Simulation summary

tetragonal (P42/nmc) ZrO2 with uncompensated vacancies on 3.12% of the O sites, clamped to the polar phase's (001) plane at 0% biaxial strain, in its own lowest orientation, Zr32O62 cell by r2SCAN+rVV10 (remark: this method missed its lab check) => ⟨ε^S⟩, static relative permittivity 51.3, static ε^S33 in the film frame, with the fourfold axis in the film plane 68.3, smallest principal component of the clamped static dielectric tensor 18.2, intermediate principal low-frequency dielectric constant at constant strain, ionic plus electronic 66.2, ε_max^S (static, largest principal value) 69.6
SrTiO3 (perovskite, 4 f.u. cell, 1 Zn in place of Ti, 2 La in place of Sr), stress-free P1 cell, most stable ordering found, pseudocubic frame with a ≤ b ≤ c by LDA (remark: not checked against measurements; the cell is polar, so this may be a frozen ferroelectric's response; omits the quantum motion that keeps real SrTiO3 non-polar; includes local shifts around the defects) => ionic polarization calculated from formal charges 11.0 μC/cm2
free-standing (111) slab of polar orthorhombic (Pca21) ZrO2 with 5 cation layers, polar c axis, coverage of 6 H2O per 46 Å² on each face by one-shot HSE06 on r2SCAN+rVV10 orbitals and geometries (remark: not checked against measurements; includes the effect of the field from its faces' net charge) => slab energy in excess of the bulk crystal and free H2O at 0 K, divided by the total area of both surfaces -0.442 J/m2, energy with respect to the bulk monoclinic (P21/c) phase and isolated H2O at 0 K -63.8 meV per cation
CaPd5 [P6/mmm] by r2SCAN + Boltzmann transport (remark: this method missed its lab check) => phonon-limited electrical resistivity along a at 373 K 27.8 μΩ-cm, ρph along the c axis at 373 K 20.7 μΩ-cm, orientationally averaged phonon-limited resistivity at 373 K 25.0 μΩ-cm
β-Si3N4 [P63/m], Ti_{Si}–v_{N} complex, charge q = +1, host site N (CN 3, d(N–Si) = 1.73 Å) by r2SCAN (remark: such values missed their lab check; the frozen core may make Si's shifts 10 to 20% too large) => Si 2p binding energy shift relative to defect-free bulk in the initial-state approximation (single atom 2.2 Å from the defect centre) 0.95 eV, Si 2p binding energy shift relative to defect-free bulk in the initial-state approximation (single atom 2.3 Å from the defect centre) 0.88 eV, Si 2p ΔBE (initial state, defective minus perfect crystal, 2-atom average at 3.1 Å from the defect center) 0.42 eV
hcp Ru asymmetric 22° GB (10 -9 -1 7)/(5 -11 6 7) with interstitial O, stability rank 40 (of 136 sites, from the most stable down) by ML interatomic potential, 0.84 solute atoms per nm² of area by RPBE (remark: not checked against measurements) => binding energy relative to the solute's most stable bulk Ru site, negative when bound -1.62 eV
all-amorphous HfO2-on-InGaZn4O7 stack, O atom (bonded to 1 H at 0.97 Å, 1 Zn at 1.98 Å and 1 Hf at 2.24 Å; bonded to the added H; 1.2 Å into the amorphous InGaZn4O7 from the interface) at an O vacancy with added NH (charge +4; 0.4 Å into the amorphous InGaZn4O7 from the interface) in a stack by PBEsol ΔSCF on HSE06 geometries (remark: atoms' shifts narrowly missed their lab check; one small model of the interface; includes a wider rearrangement of the stack; atoms move off their sites; the passivant doesn't stay bonded at the defect) => O 1s chemical shift relative to the same atom in the absence of the defect 2.02 eV, initial-state component of the O 1s CLS vs. the same atom in the defect-free cell 1.32 eV, final-state term of ΔEB(O 1s) relative to the same atom in the defect-free model 0.70 eV
amorphous InGaZnO4 (cooled at 270 K/ps), In atom (bonded to 5 O; 1.83 Å from the defect) at an O vacancy (charge +2; the missing O was bonded to 3 In and 1 Zn; nearest metals In at 1.8 Å, Zn at 2.2 Å, In at 2.4 Å, In at 2.6 Å and Zn at 3.3 Å) by r2SCAN (remark: such values missed their lab check, which had only other elements; a learned potential made the glass; includes a lasting rearrangement of the glass) => ¹¹⁵In quadrupolar coupling constant C_Q 216 MHz, quadrupole asymmetry parameter η 0.88
the gas-phase dissociation Hf(NCO)4 → Hf(NCO)3 + NCO by r2SCAN-D4//ωB97X-D3(BJ) (remark: not checked against measurements) => bond dissociation energy (BDE) at 0 K 5.45 eV
Mo(CH3NCH2)(N(CH3)2) surface species on Mo(111) by rev-vdW-DF2 => longest intra-adsorbate Mo-N bond length 2.17 Å, longest intra-adsorbate C-N bond length 1.48 Å
Fe + As system (two neutral atoms in free space), most stable electronic state found within the spin-unrestricted approach by scalar-relativistic r2SCAN => expectation value of the S² operator with the atoms 0.25 Å apart 0.76, expectation value of the S² operator with the atoms 0.3 Å apart 3.75, expectation value of the S² operator with the atoms 0.35 Å apart 0.75, expectation value of the S² operator with the atoms 0.4 Å apart 0.76, expectation value of the S² operator with the atoms 0.45 Å apart 0.76, expectation value of the S² operator with the atoms 0.5 Å apart 0.76
a-SiO2 (4.1 OH/nm²), band of the bend of OH bonded to Si (the lower in wavenumber of 2 such; one mode per cell) at the reacting site after the step O-SiHCl2* + H2O → O-SiHCl(OH)* + HCl (earlier: SiHCl3 binds at O-H and loses Cl as HCl), A_cell = 1.5 nm² by rev-vdW-DF2 (remark: not checked against measurements; one small patch, and a learned potential made the glass; the product may have lower forms) => infrared intensity per cell for polarization perpendicular to the surface 3.7 km/mol
an isolated pair of neutral Si and Ge atoms, lowest electronic state found, spin-unrestricted by scalar-relativistic r2SCAN => expectation value of the S² operator with the atoms 0.5 Å apart 0.00, expectation value of the S² operator with the atoms 0.6 Å apart 0.00, expectation value of the S² operator with the atoms 0.7 Å apart 0.00, expectation value of the S² operator with the atoms 0.8 Å apart 0.00, expectation value of the S² operator with the atoms 0.9 Å apart 0.00, expectation value of the S² operator with the atoms 1 Å apart 0.00
ferroelectric LiTaO3, Cl_{i} by HSE06 => shortest Cl–O separation, defect charge +5 1.55 Å, shortest Cl–Li separation, defect charge -1 2.11 Å
Ti_i in amorphous WSi2, inserted into the largest voids, then relaxed, average over sites by r2SCAN (remark: a learned potential made the glass) => Bader partial charge of titanium at rest, not at the saddle point 1.29 e, Bader volume of Ti at its equilibrium site 9.9 Å³, atomic magnetic moment of Ti at a local energy minimum 0.0 Bohr magnetons, nearest-neighbor distance of Ti in the relaxed structure 2.49 Å
overlayer of N(CH3)2 on Si-terminated Mo3Si(110), lateral cell area: 1.35 nm² by optB88-vdW//rev-vdW-DF2 (remark: not checked against measurements; a forced packing, past saturation) => adlayer formation energy per adsorbate at 6.7 nm⁻², from CH4(g), NH3(g) and H2(g) 1.89 eV, adlayer formation energy per adsorbate at 7.4 nm⁻², from CH4(g), NH3(g) and H2(g) 2.26 eV
W (110), bare, reaction [C5H14NSi]* + AlMe3 → Me* + [C5H14NSi]AlMe2* (AlMe3 = trimethylaluminium) at a full inhibitor layer of (dimethylamino)trimethylsilane (bound by SiMe3(NMe2) → SiC5H14N* + ½ H2; 2.0 per nm²), cell footprint 1.48 nm², gas pressure set to 10 Pa by transition-state theory on r2SCAN+rVV10 (remark: not checked against measurements; from a constrained structure, not a true saddle; other bonds change too; the product can fall back, so it assumes a further step that takes 1 s; with estimated vibrations) => base-10 logarithm of the per-site net rate in s⁻¹ at 150 °C, assuming no competing reactions 2.2, base-10 logarithm of the per-site net rate in s⁻¹ at 250 °C, assuming no competing reactions 1.2, base-10 logarithm of the per-site net rate in s⁻¹ at 350 °C, assuming no competing reactions -1.1
MgF2 [P42/mnm], cleavage on the (001) plane, rutile phase, mixed Mg/F termination on both faces, cut through a 1.52 Å interlayer gap by r2SCAN+rVV10 on r2SCAN geometries (remark: not checked against measurements) => relaxed work of separation W_sep in the 1×1 surface cell (both surfaces combined) 2.58 J/m2, unrelaxed work of separation (both surfaces combined) 3.20 J/m2, peak cohesive stress in unrelaxed cleavage, approximated by the stress at r2SCAN's peak-stress opening 22.4 GPa
atomic N adsorbed on aminated monoclinic HfO2(001), with 3.8 bridging NH2 and 3.8 bridging OH per nm², coverage 0.95 per nm², reacted: N2H2 (with NH2 from the surface, on Hf) by ωB97M-V//r2SCAN+rVV10 (remark: not checked against measurements; the surface is metastable, as it has a lower form; other products may be lower) => adsorption energy of the reacted state relative to the gas-phase molecule (negative if exothermic) -2.67 eV
the gas-phase abstraction WCl6 + H → WCl5 + HCl by ωB97X-D3(BJ) => q_Hirshfeld(W) in product 1 0.51 e, new H–Cl bond length in the second product 1.28 Å, BO_Mayer(H–Cl) of the new bond in product 2 0.99
lone copper adatom on suspended monolayer 1H-TaS2 with one oxygen dopant replacing an S atom of the upper face by RPBE on rev-vdW-DF2 geometries (remark: the same calculation in r2SCAN+rVV10 missed its lab check) => adsorption energy at the most stable site, relative to the isolated atom (positive = bound) 2.52 eV, transition-state energy relative to the isolated atom, for passage through the sheet 0.48 eV, energy of the most strongly bound site measured from the adatom state on the pristine sheet -0.07 eV, energy difference between the penetration transition state and an adatom on the pristine sheet, positive if the transition state is higher 2.94 eV
vapor-phase BH2(NH3) splitting into neutral BH2 and NH3 fragments by r2SCAN-D4//ωB97X-D3(BJ) (remark: not checked against measurements) => bond dissociation energy (BDE) at 0 K 1.41 eV
V_O defect in amorphous In-Ga oxide, In/Ga = 1/1, model 8 (180 atoms/cell) by HSE06 (relaxed in HSE06) (remark: a learned potential made the glass; not checked against measurements; the RPA puts such levels lower in energy; corrected for the glass's own relaxation) => (+2/0) charge transition level below the conduction band minimum, between the most stable site of each charge state -0.28 eV
L12 YPd3 [Pm-3m], cell and coordinates from the r²SCAN meta-GGA by LAK + Boltzmann transport with a constant relaxation time (remark: the same calculation in r2SCAN missed its lab check on Hall coefficients for a constant mean free path) => ordinary Hall effect (OHE) coefficient at 295 K (weak field, negative for electrons) 1.04 ×10⁻¹⁰ m³/C
gas-phase ion-pair formation e⁻ + GeH2(py) → GeH(py)⁺ + H⁻ + e⁻, py: pyridine by PBE0-D3(BJ)//ωB97X-D3(BJ) (remark: not checked against measurements) => 0 K thermochemical threshold energy 8.07 eV
PF5/hydroxylated α-Al2O3(0001), bridging OH density 15.3 nm⁻², adsorbed without dissociation, 0.73/nm² by r2SCAN+rVV10 (remark: at best metastable, as a reacted form is lower in r2SCAN+rVV10; a bond of the surface opens) => d_min(P_ads-O_surf) 1.78 Å, closest H···F hydrogen-bonding contact, surface O-H as donor 1.88 Å, largest adsorption-induced change in P-F bond length 0.091 Å
gas-phase ion-pair formation e⁻ + Al(SiMe3)Cl2 → Al(SiMe3)Cl⁺ (rearranged) + Cl⁻ + e⁻ by r2SCAN-D4//ωB97X-D3(BJ) (remark: not checked against measurements) => 0 K thermochemical threshold energy 7.65 eV
HfZrO4 [Pc], Sr on Hf's site, an ordered alloy, in its lowest form at each charge by DD-r2SCAN (remark: not checked against measurements) => ε(2-/0) − Ev 1.47 eV, pressure derivative of the (0/-2) level position above the valence-band maximum 2 meV/GPa, pressure coefficient of the (0/-2) transition level relative to the conduction band, as depth below the CBM 12 meV/GPa
gas-phase dissociative electron attachment e⁻ + ZnEt(OEt) → ZnEt + OEt⁻ by r2SCAN-D4//ωB97X-D3(BJ) (remark: not checked against measurements) => 0 K thermochemical threshold energy 1.97 eV
amorphous ternary oxide containing indium and zinc in a mole ratio of 1 to 3, Zn atom (bonded to 4 O; 3.29 Å from the defect) at an O vacancy (charge +2; the missing O was bonded to 4 Zn; nearest metals Zn at 2.4 Å, Zn at 2.5 Å, Zn at 2.6 Å, Zn at 2.6 Å and Zn at 3.3 Å) by HSE06 on r2SCAN geometries (remark: such values missed their lab check; a learned potential made the glass; includes a lasting rearrangement of the glass) => nuclear quadrupole coupling constant C_Q of ⁶⁷Zn 18.2 MHz
otherwise hydrogen-terminated 4H-SiC(0001) surface with steps one bilayer high, reaction SiH2(g) → SiH2* (addition to dangling bonds; the Si atom bridges the two sites) at an atom of a step's edge and a top atom bonded to it (bare C and bare Si), lateral cell area of 2.62 nm² by r2SCAN+rVV10 (remark: a structure isn't fully relaxed) => ZPE correction to the reaction energy, separated reactants → product 0.19 eV
WSi2 [I4/mmm], C11b, tension ∥ [100] plus a constant hydrostatic stress σh = 2 GPa (tensile), other σij relaxed, σ and ε referenced to the state under σh alone by r2SCAN => lowest phonon frequency at 10% tensile strain (small-supercell wavevectors, translational modes excluded, negative if imaginary) 2.46 THz, lowest phonon frequency at 12.5% tensile strain (small-supercell wavevectors, translational modes excluded, negative if imaginary) 1.40 THz